YCo4Sn6 (space group I-42m), (001) surface, 4.6 Å film
functional: r²SCAN
density of states within about 0.2 eV of the Fermi energy: 0.595 states/eV per atom

Hf2CoAl8 (space group Cmmm), Pb substituting for Al (site 1 of 3), 1 in 24
functional: SOGGA
remark: doubtful: it includes the strain energy of another functional's geometry
substitution energy E_sub: 1.7 eV

LaIrGe2Si (space group I4mm), neutral Ge-on-Si antisite, 25-atom cell
functional: r²SCAN
mean radial shift ⟨Δr⟩ of the defect's first neighbours (negative if inward): 0.057 Å
maximum displacement of a host atom from its unrelaxed position: 0.059 Å

FeGdSi (space group P4/nmm, tetragonal), neutral V_{Si}, supercell size: 24 atoms
functional: r²SCAN
density of states within about 0.4 eV of the Fermi energy: 0.766 states/eV per atom
spin polarization around the Fermi energy: -30.60 %
cell spin magnetic moment: 80.64 μB
largest single-site spin moment (m_max): 7.313 μB

VGdO4 (001) surface (space group I41/a, tetragonal), film thickness 8.5 Å
functional: HSE
electron affinity (EA): 3.9 eV

ZnNiCaSr (11-20) surface (space group R3m, rhombohedral), film thickness 8.3 Å
functional: HSE
remark: doubtful: it includes the strain energy of another functional's geometry
γ_surf: 0.6 J/m^2

SrCu2O3 (space group Cmmm), Lu substituting for Sr, 1 in 6
functional: MGGAC
density of states within about 0.4 eV of the Fermi energy: 0.315 states/eV per atom

Ir5TiMg2B2 (space group P4/mbm, tetragonal), Ag_{Ir} (4-fold site), 1 of 20 replaced
functional: r²SCAN
a-axis length: 9.474 Å
unit-cell edge length c: 2.957 Å
avg. dopant–NN distance (4 neighbors): 2.331 Å
relative variation of the volume per atom: 0.701 %

In8Te3Se4S (space group P3m1), neutral S-on-Te antisite (site 2 of 3), 48-atom cell, from the pure elements
functional: MACE-MPA-0 (machine-learned potential)
remark: doubtful: it includes the strain energy of another functional's geometry
defect formation energy: -0.6 eV

NiZrSi2 (001) surface (space group Cmcm, orthorhombic), film thickness 9.6 Å
functional: LDA
vacuum work function: 4.7 eV

ordered Mg0.25Cd0.75S (space group P-4m2, tetragonal), Cl_{S} (next to 2 Cd and 2 Mg), 1 of 16 replaced
functional: MACE-MPA-0 (machine-learned potential)
substitution energy E_sub: -0.1 eV

Al2Ni3Co3Nb4 (space group Pm, monoclinic)
functional: optB88-vdW
remark: doubtful: it includes the strain energy of another functional's geometry
ΔH_mix relative to Nb2Co3Al (P63/mmc) and Nb2Ni3Al (P63/mmc): -6.341 meV per atom

ordered CdS0.4Te0.6 (100) surface (space group Imm2, orthorhombic), film thickness 8.8 Å
functional: HSE
nearest-neighbor distance averaged over all atoms: 2.617 Å
extent of the slab's atomic coordinates along the surface normal: 7.494 Å
shortest interatomic contact: 2.482 Å

Li4Si2Se5S (space group Cm)
functional: HSE
remark: doubtful: it includes the strain energy of another functional's geometry
ΔH_mix relative to Li2SiS3 (Cmc21) and Li2SiSe3 (Cmc21): 6.383 meV per atom

Fr2ScInCl6 (space group Fm-3m), (110) surface, 11.6 Å film
functional: HSE
calculated bandgap: 3.5 eV

La2ZrRh4Sb3 (space group P-4m2), Bi substituting for Sb (5-fold site), 1 in 9
functional: HSE
density of states within about 0.4 eV of the Fermi energy: 0.497 states/eV per atom